First-principles data

- Zn4Se2TeS (Pm), 1 + 1 superlattice: SevenNet-l3i5 (machine-learned potential) volume per atom 24.3 A^3/atom
- wurtzite AlAs (P63mc): GW (G₀W₀@PBE) calculated energy band gap 2.37 eV [measured: AlAs (F-43m): band gap = 2.16 eV (298 K)]